Within r2SCAN+U shifted to the HSE06 gap, YNMO (Y2NiMnO6) (space group C2/m) is found to have an onset of direct absorption at 1 per μm of 3.23 eV, a calculated onset above band gap of 0.47 eV, an onset of direct absorption at 10 per μm of 3.41 eV, a direct absorption at 589 nm of 0.00 per μm and an efficiency of an ideal solar cell 0.5 μm thick by direct absorption of 2.3 %.
K3CoO3 (space group P63/m) was studied in r2SCAN+U shifted to the HSE06 gap, where its onset of direct absorption at 1 per μm equals 3.63 eV, its calculated onset above band gap equals 0.04 eV, its onset of direct absorption at 10 per μm equals 4.64 eV, its direct absorption at 589 nm equals 0.00 per μm and its efficiency of an ideal solar cell 0.5 μm thick by direct absorption equals 0.7 %.
CuNiO2 (space group C2/m) was studied in r2SCAN+U shifted to the HSE06 gap, where its onset of direct absorption at 1 per μm equals 3.61 eV, its calculated onset above band gap equals 0.59 eV, its onset of direct absorption at 10 per μm equals 3.66 eV, its direct absorption at 589 nm equals 0.00 per μm and its efficiency of an ideal solar cell 0.5 μm thick by direct absorption equals 0.7 %.
YTiF7 (space group P21/c) was studied in r2SCAN shifted to the HSE06 gap, where its onset of direct absorption at 1 per μm equals 6.64 eV, its calculated onset above band gap equals 0.05 eV, its onset of direct absorption at 10 per μm equals 6.74 eV, its direct absorption at 589 nm equals 0.00 per μm and its efficiency of an ideal solar cell 0.5 μm thick by direct absorption equals 0.0 %.
Within r2SCAN shifted to the HSE06 gap, Ra3CaF8 (space group I4/mmm) is found to have an onset of direct absorption at 1 per μm of 8.02 eV, a calculated onset above band gap of 0.30 eV, an onset of direct absorption at 10 per μm of 8.88 eV, a direct absorption at 589 nm of 0.00 per μm and an efficiency of an ideal solar cell 0.5 μm thick by direct absorption of 0.0 %.
CaBeB2O5 (space group P21/c) was studied in r2SCAN shifted to the HSE06 gap, where its onset of direct absorption at 1 per μm equals 7.73 eV, its calculated onset above band gap equals 0.12 eV, its onset of direct absorption at 10 per μm equals 8.47 eV, its direct absorption at 589 nm equals 0.00 per μm and its efficiency of an ideal solar cell 0.5 μm thick by direct absorption equals 0.0 %.
FrGaS2 (space group C2/c) was studied in r2SCAN+rVV10 shifted to the HSE06 gap, where its onset of direct absorption at 1 per μm equals 4.36 eV, its calculated onset above band gap equals 0.21 eV, its onset of direct absorption at 10 per μm equals 4.90 eV, its direct absorption at 589 nm equals 0.00 per μm and its efficiency of an ideal solar cell 0.5 μm thick by direct absorption equals 0.0 %.
CuZn11Mo12O48 (space group P1) was studied in r2SCAN shifted to the HSE06 gap, where its onset of direct absorption at 1 per μm equals 4.84 eV, its calculated onset above band gap equals 0.79 eV, its onset of direct absorption at 10 per μm equals 6.50 eV, its direct absorption at 589 nm equals 0.00 per μm and its efficiency of an ideal solar cell 0.5 μm thick by direct absorption equals 0.0 %.
KMg3Pd(AsO4)3 (space group C2/c) was studied in r2SCAN shifted to the HSE06 gap, where its onset of direct absorption at 1 per μm equals 3.92 eV, its calculated onset above band gap equals 0.70 eV, its onset of direct absorption at 10 per μm equals 5.50 eV, its direct absorption at 589 nm equals 0.00 per μm and its efficiency of an ideal solar cell 0.5 μm thick by direct absorption equals 0.6 %.
Within r2SCAN+U shifted to the HSE06 gap, KNaMnSi4O10 (space group P-1) is found to have an onset of direct absorption at 1 per μm of 5.65 eV, a calculated onset above band gap of 1.47 eV, an onset of direct absorption at 10 per μm of 7.77 eV, a direct absorption at 589 nm of 0.00 per μm and an efficiency of an ideal solar cell 0.5 μm thick by direct absorption of 0.0 %.
K2LiSbBr6 (space group R-3) was studied in r2SCAN+rVV10 shifted to the HSE06 gap, where its onset of direct absorption at 1 per μm equals 3.56 eV, its calculated onset above band gap equals 0.20 eV, its onset of direct absorption at 10 per μm equals 3.69 eV, its direct absorption at 589 nm equals 0.00 per μm and its efficiency of an ideal solar cell 0.5 μm thick by direct absorption equals 0.9 %.
Within r2SCAN shifted to the HSE06 gap, Ca2AsPO7 (space group Cm) is found to have an onset of direct absorption at 1 per μm of 6.56 eV, a calculated onset above band gap of 0.34 eV, an onset of direct absorption at 10 per μm of 7.45 eV, a direct absorption at 589 nm of 0.00 per μm and an efficiency of an ideal solar cell 0.5 μm thick by direct absorption of 0.0 %.
Within r2SCAN+rVV10 shifted to the HSE06 gap, Ba7AgGa5Se15 (space group P31c) is found to have an onset of direct absorption at 1 per μm of 3.09 eV, a calculated onset above band gap of 0.05 eV, an onset of direct absorption at 10 per μm of 3.54 eV, a direct absorption at 589 nm of 0.00 per μm and an efficiency of an ideal solar cell 0.5 μm thick by direct absorption of 3.6 %.
C13H12HgN8 (space group P-1) was studied in r2SCAN+rVV10 shifted to the HSE06 gap, where its onset of direct absorption at 1 per μm equals 2.83 eV, its calculated onset above band gap equals 0.04 eV, its onset of direct absorption at 10 per μm equals 3.30 eV, its direct absorption at 589 nm equals 0.00 per μm and its efficiency of an ideal solar cell 0.5 μm thick by direct absorption equals 6.4 %.
Within r2SCAN shifted to the HSE06 gap, Bi24O33(AsO4)2 (space group P222) is found to have an onset of direct absorption at 1 per μm of 3.26 eV, a calculated onset above band gap of 0.49 eV, an onset of direct absorption at 10 per μm of 4.15 eV, a direct absorption at 589 nm of 0.00 per μm and an efficiency of an ideal solar cell 0.5 μm thick by direct absorption of 2.2 %.
Sr(BrO3)2 (space group Cc) was studied in r2SCAN shifted to the HSE06 gap, where its onset of direct absorption at 1 per μm equals 6.11 eV, its calculated onset above band gap equals 0.07 eV, its onset of direct absorption at 10 per μm equals 6.26 eV, its direct absorption at 589 nm equals 0.00 per μm and its efficiency of an ideal solar cell 0.5 μm thick by direct absorption equals 0.0 %.
Within r2SCAN shifted to the HSE06 gap, Ba3AgSbO6 (space group R-3c) is found to have an onset of direct absorption at 1 per μm of 4.53 eV, a calculated onset above band gap of 0.97 eV, an onset of direct absorption at 10 per μm of 5.09 eV, a direct absorption at 589 nm of 0.00 per μm and an efficiency of an ideal solar cell 0.5 μm thick by direct absorption of 0.0 %.
Within r2SCAN+rVV10 shifted to the HSE06 gap, Rb2KCaCl5 (space group Immm) is found to have an onset of direct absorption at 1 per μm of 6.00 eV, a calculated onset above band gap of 0.27 eV, an onset of direct absorption at 10 per μm of 7.09 eV, a direct absorption at 589 nm of 0.00 per μm and an efficiency of an ideal solar cell 0.5 μm thick by direct absorption of 0.0 %.
Within r2SCAN+rVV10 shifted to the HSE06 gap, Mg2GeBr6 (space group P-31m) is found to have an onset of direct absorption at 1 per μm of 4.05 eV, a calculated onset above band gap of 0.07 eV, an onset of direct absorption at 10 per μm of 4.45 eV, a direct absorption at 589 nm of 0.00 per μm and an efficiency of an ideal solar cell 0.5 μm thick by direct absorption of 0.0 %.
C9H8O4 (space group P-1) was studied in r2SCAN+rVV10 shifted to the HSE06 gap, where its onset of direct absorption at 1 per μm equals 4.71 eV, its calculated onset above band gap equals 0.03 eV, its onset of direct absorption at 10 per μm equals 4.81 eV, its direct absorption at 589 nm equals 0.00 per μm and its efficiency of an ideal solar cell 0.5 μm thick by direct absorption equals 0.0 %.
NaLaNiWO6 (space group P21/m) was studied in r2SCAN+U shifted to the HSE06 gap, where its onset of direct absorption at 1 per μm equals 4.59 eV, its calculated onset above band gap equals 0.08 eV, its onset of direct absorption at 10 per μm equals 4.77 eV, its direct absorption at 589 nm equals 0.00 per μm and its efficiency of an ideal solar cell 0.5 μm thick by direct absorption equals 0.0 %.
Mg2FeV3O11 (space group P-1) was studied in r2SCAN+U shifted to the HSE06 gap, where its onset of direct absorption at 1 per μm equals 3.50 eV, its calculated onset above band gap equals 0.02 eV, its onset of direct absorption at 10 per μm equals 4.19 eV, its direct absorption at 589 nm equals 0.00 per μm and its efficiency of an ideal solar cell 0.5 μm thick by direct absorption equals 0.9 %.
Within r2SCAN shifted to the HSE06 gap, ZnInF5 (space group C2/c) is found to have an onset of direct absorption at 1 per μm of 6.61 eV, a calculated onset above band gap of 1.06 eV, an onset of direct absorption at 10 per μm of 7.42 eV, a direct absorption at 589 nm of 0.00 per μm and an efficiency of an ideal solar cell 0.5 μm thick by direct absorption of 0.0 %.
P4ON6 (space group Pnnm) was studied in r2SCAN shifted to the HSE06 gap, where its onset of direct absorption at 1 per μm equals 6.34 eV, its calculated onset above band gap equals 0.32 eV, its onset of direct absorption at 10 per μm equals 6.42 eV, its direct absorption at 589 nm equals 0.00 per μm and its efficiency of an ideal solar cell 0.5 μm thick by direct absorption equals 0.0 %.
triclinic CaGe2O5 was studied in r2SCAN shifted to the HSE06 gap, where its onset of direct absorption at 1 per μm equals 5.07 eV, its calculated onset above band gap equals 0.45 eV, its onset of direct absorption at 10 per μm equals 5.97 eV, its direct absorption at 589 nm equals 0.00 per μm and its efficiency of an ideal solar cell 0.5 μm thick by direct absorption equals 0.0 %.
K3Tl5Br8 (space group R-3m) was studied in r2SCAN+rVV10 shifted to the HSE06 gap, where its onset of direct absorption at 1 per μm equals 3.28 eV, its calculated onset above band gap equals 0.05 eV, its onset of direct absorption at 10 per μm equals 4.26 eV, its direct absorption at 589 nm equals 0.00 per μm and its efficiency of an ideal solar cell 0.5 μm thick by direct absorption equals 2.2 %.
KLiS (space group P63/mmc) was studied in r2SCAN shifted to the HSE06 gap, where its onset of direct absorption at 1 per μm equals 3.93 eV, its calculated onset above band gap equals 0.11 eV, its onset of direct absorption at 10 per μm equals 4.96 eV, its direct absorption at 589 nm equals 0.00 per μm and its efficiency of an ideal solar cell 0.5 μm thick by direct absorption equals 0.1 %.
Within r2SCAN+U shifted to the HSE06 gap, LaNbVO6 (space group C2) is found to have an onset of direct absorption at 1 per μm of 3.07 eV, a calculated onset above band gap of 0.03 eV, an onset of direct absorption at 10 per μm of 4.76 eV, a direct absorption at 589 nm of 0.00 per μm and an efficiency of an ideal solar cell 0.5 μm thick by direct absorption of 2.2 %.
Within r2SCAN+rVV10 shifted to the HSE06 gap, Al2AmCl8 (space group P2/c) is found to have an onset of direct absorption at 1 per μm of 3.37 eV, a calculated onset above band gap of 0.32 eV, an onset of direct absorption at 10 per μm of 4.16 eV, a direct absorption at 589 nm of 0.00 per μm and an efficiency of an ideal solar cell 0.5 μm thick by direct absorption of 2.0 %.
Cs3CeBi2S6 (space group C2/m) was studied in r2SCAN+rVV10 shifted to the HSE06 gap, where its onset of direct absorption at 1 per μm equals 4.75 eV, its calculated onset above band gap equals 1.91 eV, its onset of direct absorption at 10 per μm equals 4.95 eV, its direct absorption at 589 nm equals 0.00 per μm and its efficiency of an ideal solar cell 0.5 μm thick by direct absorption equals 1.9 %.
Within r2SCAN+rVV10 shifted to the HSE06 gap, C18H16N2O2S2 (space group P-1) is found to have an onset of direct absorption at 1 per μm of 3.97 eV, a calculated onset above band gap of 0.22 eV, an onset of direct absorption at 10 per μm of 4.09 eV, a direct absorption at 589 nm of 0.00 per μm and an efficiency of an ideal solar cell 0.5 μm thick by direct absorption of 0.1 %.
C22H22O4 (space group P-1) was studied in r2SCAN+rVV10 shifted to the HSE06 gap, where its onset of direct absorption at 1 per μm equals 3.17 eV, its calculated onset above band gap equals 0.20 eV, its onset of direct absorption at 10 per μm equals 3.24 eV, its direct absorption at 589 nm equals 0.00 per μm and its efficiency of an ideal solar cell 0.5 μm thick by direct absorption equals 2.6 %.